Formula & Space group & Case & Method & Density of states within about 0.4 eV of the Fermi level [states/eV per atom] \\
\hline
V5B2P & I4/mcm & neutral H interstitial, 32-atom cell & HSE12s & 0.258 \\
Al2Ga3Sr3 & #11 & - & LDA & 0.391 \\